Simulation summary

Task: estimate the LAK result for Ir2P [Fm-3m] (r2SCAN structure) (remark: the lattice has imaginary phonons at 295 K in one or more functionals).
Answer: ballistic-limit conductance per cross-sectional area, current crossing the (001) plane 0.794 ×10¹⁵ S/m², ballistic-limit conductance per cross-sectional area, current crossing the (110) plane 0.823 ×10¹⁵ S/m² and ballistic-limit conductance per cross-sectional area, current crossing the (111) plane 0.844 ×10¹⁵ S/m²

Task: estimate the HSE06 hybrid DFT result for Cr3Si-type Nb₃Sb (at the r2SCAN equilibrium geometry).
Answer: ballistic-limit conductance per cross-sectional area, current crossing the (001) plane 0.214 ×10¹⁵ S/m², ballistic-limit conductance per cross-sectional area, current crossing the (110) plane 0.225 ×10¹⁵ S/m² and ballistic-limit conductance per cross-sectional area, current crossing the (111) plane 0.233 ×10¹⁵ S/m²

Q: What does r2SCAN + spin-orbit coupling give for ScPtZn [Cmcm] (r2SCAN-relaxed structure, a < c < b)?
A: The ballistic-limit conductance per cross-sectional area, current crossing the (001) plane is 0.525 ×10¹⁵ S/m², the ballistic-limit conductance per cross-sectional area, current crossing the (100) plane is 0.586 ×10¹⁵ S/m², the ballistic-limit conductance per cross-sectional area, current crossing the (010) plane is 0.409 ×10¹⁵ S/m², the ballistic-limit conductance per cross-sectional area, current crossing the (110) plane is 0.569 ×10¹⁵ S/m², the ballistic-limit conductance per cross-sectional area, current crossing the (101) plane is 0.555 ×10¹⁵ S/m² and the ballistic-limit conductance per cross-sectional area, current crossing the (011) plane is 0.489 ×10¹⁵ S/m².

Q: What does r2SCAN + spin-orbit coupling give for W2N [I41/amd] (remark: not checked against measurements; the lattice has imaginary phonons at 295 K in one or more functionals)?
A: The ballistic-limit conductance per cross-sectional area, current crossing the (001) plane is 0.686 ×10¹⁵ S/m², the ballistic-limit conductance per cross-sectional area, current crossing the (100) plane is 0.851 ×10¹⁵ S/m², the ballistic-limit conductance per cross-sectional area, current crossing the (110) plane is 0.848 ×10¹⁵ S/m², the ballistic-limit conductance per cross-sectional area, current crossing the (101) plane is 0.837 ×10¹⁵ S/m², the ballistic-limit conductance per cross-sectional area, current crossing the (111) plane is 0.843 ×10¹⁵ S/m² and the ballistic conductance per area, mean over all planes is 0.817 ×10¹⁵ S/m².

Task: estimate the DFT (PBEsol) result for ZrBi [Cmcm] (crystal structure from r²SCAN, cell edges a, b, c in order of increasing length).
Answer: ballistic-limit conductance per cross-sectional area, current crossing the (001) plane 0.276 ×10¹⁵ S/m², ballistic-limit conductance per cross-sectional area, current crossing the (100) plane 0.243 ×10¹⁵ S/m², ballistic-limit conductance per cross-sectional area, current crossing the (010) plane 0.217 ×10¹⁵ S/m², ballistic-limit conductance per cross-sectional area, current crossing the (110) plane 0.239 ×10¹⁵ S/m², ballistic-limit conductance per cross-sectional area, current crossing the (101) plane 0.248 ×10¹⁵ S/m² and ballistic-limit conductance per cross-sectional area, current crossing the (011) plane 0.244 ×10¹⁵ S/m²

Task: estimate the LAK result for Ni3Sn [Pmmn] (with the a axis shorter than b) (remark: not checked against measurements).
Answer: ballistic-limit conductance per cross-sectional area, current crossing the (111) plane 0.743 ×10¹⁵ S/m² and ballistic conductance per area, mean over all planes 0.732 ×10¹⁵ S/m²

Q: What does DFT (PBEsol) give for TaRhTe₄ [Pmn2₁] (crystal structure from r²SCAN, cell edges a, b, c in order of increasing length) (remark: without dispersion, so weakly bound layers or chains may lie too far apart)?
A: The ballistic-limit conductance per cross-sectional area, current crossing the (111) plane is 0.0720 ×10¹⁵ S/m².

Task: estimate the DFT (PBEsol) result for A15 Nb₃Pt [Pm-3n] (at the r2SCAN equilibrium geometry) (remark: the lattice has imaginary phonons at 295 K in one or more functionals).
Answer: ballistic-limit conductance per cross-sectional area, current crossing the (001) plane 0.518 ×10¹⁵ S/m², ballistic-limit conductance per cross-sectional area, current crossing the (110) plane 0.550 ×10¹⁵ S/m² and ballistic-limit conductance per cross-sectional area, current crossing the (111) plane 0.561 ×10¹⁵ S/m²

Task: estimate the LAK result for Zr₂Sb [I4/mmm] (at the r2SCAN equilibrium geometry).
Answer: ballistic-limit conductance per cross-sectional area, current crossing the (001) plane 0.257 ×10¹⁵ S/m², ballistic-limit conductance per cross-sectional area, current crossing the (100) plane 0.506 ×10¹⁵ S/m², ballistic-limit conductance per cross-sectional area, current crossing the (110) plane 0.452 ×10¹⁵ S/m², ballistic-limit conductance per cross-sectional area, current crossing the (101) plane 0.497 ×10¹⁵ S/m² and ballistic-limit conductance per cross-sectional area, current crossing the (111) plane 0.449 ×10¹⁵ S/m²

Q: What does LAK give for K₃Au₅Pb [Imma] (r2SCAN-relaxed structure, a < c < b)?
A: The ballistic-limit conductance per cross-sectional area, current crossing the (001) plane is 0.135 ×10¹⁵ S/m², the ballistic-limit conductance per cross-sectional area, current crossing the (100) plane is 0.243 ×10¹⁵ S/m², the ballistic-limit conductance per cross-sectional area, current crossing the (010) plane is 0.105 ×10¹⁵ S/m², the ballistic-limit conductance per cross-sectional area, current crossing the (110) plane is 0.239 ×10¹⁵ S/m², the ballistic-limit conductance per cross-sectional area, current crossing the (101) plane is 0.219 ×10¹⁵ S/m² and the ballistic-limit conductance per cross-sectional area, current crossing the (011) plane is 0.131 ×10¹⁵ S/m².

Task: estimate the LAK result for KCu4S3 [P4/mmm] (r2SCAN structure).
Answer: ballistic-limit conductance per cross-sectional area, current crossing the (001) plane 0.104 ×10¹⁵ S/m², ballistic-limit conductance per cross-sectional area, current crossing the (100) plane 0.312 ×10¹⁵ S/m², ballistic-limit conductance per cross-sectional area, current crossing the (110) plane 0.287 ×10¹⁵ S/m², ballistic-limit conductance per cross-sectional area, current crossing the (101) plane 0.297 ×10¹⁵ S/m² and ballistic-limit conductance per cross-sectional area, current crossing the (111) plane 0.280 ×10¹⁵ S/m²

Task: estimate the HSE06 hybrid DFT result for LaAlSi₂ [P-3m1] (at the r2SCAN equilibrium geometry).
Answer: ballistic-limit conductance per cross-sectional area, current crossing the (0001) plane 0.118 ×10¹⁵ S/m², ballistic-limit conductance per cross-sectional area, current crossing the (10-10) plane 0.363 ×10¹⁵ S/m², ballistic-limit conductance per cross-sectional area, current crossing the (11-20) plane 0.371 ×10¹⁵ S/m² and ballistic-limit conductance per cross-sectional area, current crossing the (10-11) plane 0.343 ×10¹⁵ S/m²